Calculated properties

an interface-adjacent O vacancy in the SiO2/4H-SiC(11-20) heterostructure (within a-SiO2, 4.4 Å beyond interface 1, first shell of 2 Si) was studied in HISS (remark: one site in one model; shallow levels aren't counted), where its stable charge state across the 4H-SiC band gap equals 0.00 e.